Calculations on monoclinic Sn5Si11 (Pm, monoclinic) with r²SCAN yield a mean bond length between the Sn site and its 4 nearest neighbours of 2.636 Å.
Calculations on monoclinic Ge2SnN4 (P21/m, monoclinic) with PBEsol yield a mean bond length between the Sn site and its 4 nearest neighbours of 2.018 Å.
With PBEsol, we obtain for monoclinic SnSi2O6 (C2, monoclinic) a mean bond length between the Sn site and its 4 nearest neighbours of 1.941 Å.
With PBE, we obtain for monoclinic CdSn3O4 (Cm, monoclinic) a mean bond length between the Sn site and its 4 nearest neighbours of 2.404 Å.
With PBEsol, we obtain for monoclinic SnZn3O4 (Cm, monoclinic) a mean bond length between the Sn site and its 4 nearest neighbours of 2.259 Å.
With PBE, we obtain for SnCO4 (C2) a mean bond length between the Sn site and its 4 nearest neighbours of 2.015 Å.
With PBEsol, we obtain for monoclinic SnSi11 (Cm, monoclinic) a mean bond length between the Sn site and its 4 nearest neighbours of 2.527 Å.
Calculations on monoclinic MgCdSn2O4 (Pm, monoclinic) with PBEsol yield a mean bond length between the Sn site and its 4 nearest neighbours of 2.252 Å.
Calculations on monoclinic Sn3Si5 (C2/c, monoclinic) with PBE yield a mean bond length between the Sn site and its 4 nearest neighbours of 2.658 Å.
Calculations on monoclinic Ta2SnS6 (C2/m, monoclinic) with PBE+D3(BJ) yield a mean bond length between the Sn site and its 4 nearest neighbours of 2.728 Å.
With r²SCAN, we obtain for monoclinic Ge3Sn (P21/m, monoclinic) a mean bond length between the Sn site and its 4 nearest neighbours of 2.664 Å.
Calculations on monoclinic Sn2LaTaO6 (C2/m, monoclinic) with PBEsol yield a mean bond length between the Sn site and its 4 nearest neighbours of 2.327 Å.
Calculations on GeSn5N8 (Pm) with PBE yield a mean bond length between the Sn site and its 4 nearest neighbours of 2.056 Å.
Calculations on monoclinic Lu2Sn2O7 (C2/m, monoclinic) with PBEsol yield a mean bond length between the Sn site and its 4 nearest neighbours of 1.970 Å.
With PBEsol, we obtain for Ge3Sn3N8 (C2) a mean bond length between the Sn site and its 4 nearest neighbours of 2.042 Å.
Calculations on SnSiO4 (P21) with r²SCAN yield a mean bond length between the Sn site and its 4 nearest neighbours of 1.931 Å.
With PBEsol, we obtain for monoclinic Ge5Sn3 (Pm, monoclinic) a mean bond length between the Sn site and its 4 nearest neighbours of 2.633 Å.
With PBEsol, we obtain for tetragonal SrAl2SnO6 (I-42m, tetragonal) (remark: doubtful) a mean bond length between the Sn site and its 4 nearest neighbours of 2.106 Å.
With PBEsol, we obtain for SnSi4 (C2/m) a mean bond length between the Sn site and its 4 nearest neighbours of 2.612 Å.
With LDA, we obtain for monoclinic GeSn3 (P2/m, monoclinic) a mean bond length between the Sn site and its 4 nearest neighbours of 2.748 Å.
With PBEsol, we obtain for monoclinic SnO2 (C2/c, monoclinic) a mean bond length between the Sn site and its 4 nearest neighbours of 1.998 Å.